Simulation summary

Crystal & Symmetry & System & Method & Remark & Result \\
\hline
H-terminated Si0.5Ge0.5(001)-(2×1) apart from the reaction site, pseudomorphically strained to Si (−2.0%) & - & reaction Cl* + H* → HCl(g) (recombinative desorption) at neighbouring atoms of two dimers in one row (Si-Cl and Si-H), surface supercell of 2.36 nm² & rev-vdW-DF2//r²SCAN+rVV10 & r2SCAN+rVV10 missed its lab check on barriers; a lower path may exist; one random arrangement of the alloy; the saddle may be that of another motion & activation barrier 2.79 eV; reverse barrier (from the adsorbed products) -0.08 eV; overall barrier (largest rise from any state to a later one, desorption included) 3.15 eV \\
decomposition of surface-bound CH2C(O)CHCCH to surface-bound CH2CCHCCH and oxygen adatom on Mo(110) & - & - & harmonic transition-state theory on RPBE//rev-vdW-DF2 & - & log10 of the forward rate constant in s⁻¹ (200 °C) 5.0; log10 of the forward rate constant in s⁻¹ (300 °C) 6.4; log10 of the forward rate constant in s⁻¹ (400 °C) 7.4; log10 of the backward rate constant in s⁻¹ (300 °C, per site at unit coverages) -6.0 \\
a-InGaZnO (In:Ga:Zn = 10:1:1) & - & Ga atom (bonded to 5 O at 1.85 to 2.09 Å), quenched, defect-free, sample ID 4 & DFT (r2SCAN) & such values missed their lab check; a learned potential made the glass & quadrupole coupling C_Q of ⁷¹Ga 11.3 MHz; field-gradient asymmetry η 0.61 \\
surface reaction CH3C(CH3)O(ads) + O(ads) → CH3C(CH2)O(ads) + OH(ads) on Ru(0001) & - & - & harmonic transition-state theory on r²SCAN+rVV10//rev-vdW-DF2 & the same calculation in rev-vdW-DF2 missed its lab check on barriers; the barrier may be too low, as DFT didn't follow the whole path & log10 of the forward rate constant in s⁻¹ (200 °C, per site at unit coverages) 3.3; log10 of the forward rate constant in s⁻¹ (300 °C, per site at unit coverages) 5.1; log10 of the forward rate constant in s⁻¹ (400 °C, per site at unit coverages) 6.4; log10 of the backward rate constant in s⁻¹ (300 °C, per site at unit coverages) 5.3 \\
O₂Ge-back-bonded Ge dangling bond near the GeO2/Ge(001) interface of model 2 & - & 1.1 Å into the amorphous GeO2 from interface 1, total charge 0, reaction: Ge• + HF → Ge-F + H & HISS & one path at one site in one model; a route with other bond changes is lower; an end point may not be fully relaxed; more than one step, with one saddle converged; not checked against measurements & energy of the transition state relative to the neutral dangling bond alone and HF in the gas 1.85 eV \\
gas-phase dissociation AcOEt → CH3CHOC(O)CH3 + H & - & parent molecule: ethyl acetate & PBE0-D3(BJ)//ωB97X-D3(BJ) & not checked against measurements & bond dissociation energy at 0 K 3.92 eV \\
monoclinic HfO2 & P21/c & S on O's site, in its lowest form at each charge & DFT (r2SCAN) & one charge would lose its carrier to a band; not checked against measurements & transition level above valence band (0/-1) 4.70 eV; pressure coefficient of the transition level's height above the valence band (0/-1) 20 meV/GPa; pressure coefficient of the transition level's depth below the conduction band (0/-1) -14 meV/GPa \\
isolated neutral H–Pb diatomic system & - & lowest state identified, negative values mean the lead end is negative & scalar-relativistic r²SCAN & - & dipole moment (1.3 Å apart) -0.83 D; dipole moment (1.4 Å apart) -0.51 D; dipole moment (1.5 Å apart) -0.17 D \\
amorphous In-Zn oxide (In:Zn = 1:2) & - & Zn atom (bonded to 4 O at 1.94 to 2.11 Å), defect-free, quenched sample 2 & r²SCAN with semicore states & such values missed their lab check; a learned potential made the glass & quadrupole coupling C_Q of ⁶⁷Zn 35.4 MHz \\
H2S/NiO(100) adsorption system with a bare substrate & - & associative (non-dissociative) adsorption at 0.73 nm⁻² & r²SCAN+rVV10 & no Hubbard U & net Bader charge on the adsorbate 0.10 e; vacuum level shift on adsorption -0.29 eV; magnitude of the adsorbate's Hirshfeld spin moment 0.06 μB \\
5-layer stack of GaSe in AbbA BccB CaaC AbbA BccB stacking & - & stacking sequence read from the bottom up, capital letters denote anions & rev-vdW-DF2 & not checked against measurements & mean electrostatic potential at layer 2's atoms minus layer 1's (from the bottom) -12.0 mV; mean electrostatic potential at layer 3's atoms minus layer 2's (from the bottom) -22.0 mV; mean electrostatic potential at layer 4's atoms minus layer 3's (from the bottom) -24.7 mV; mean electrostatic potential at layer 5's atoms minus layer 4's (from the bottom) -36.0 mV \\
Al3Sc & Pm-3m & Ti on Al's site, rich limits set by the pure elements or spontaneous vacancies, ignoring other compounds & DFT (r2SCAN) & not checked against measurements & solution energy (Al-rich, Ti from bulk Ti) 0.56 eV; solution energy (Sc-rich, Ti from bulk Ti) -0.09 eV \\